Calculated properties

Formula & Symmetry & System & Method & Remark & Principal ¹³⁹La hyperfine coupling of smallest magnitude [MHz] & ¹³⁹La A-tensor principal component (intermediate in magnitude) [MHz] & Largest-magnitude principal value of the HFC tensor A(¹³⁹La) [MHz] \\
\hline
hexagonal La$_{2}$O$_{3}$ & #164 & vacancy on the La sublattice, charge 0, spin 1/2, about C1 symmetry, nucleus: La with 7 O at 2.28 to 2.81 Å, 4.03 Å from the atom with the most spin & HSE06 hybrid DFT & a lower, rearranged state exists; the state is in doubt; the isotropic part lacks core polarization & -2.40 & -3.77 & -4.33 \\